Computed values

Calculations on MnFe2 [C2/m] with WC yield a density of states N(E) averaged over approximately EF ± 0.4 eV of 1.143 states/eV per atom and a highest spin magnetic moment among all atomic sites of 1.446 Bohr magnetons.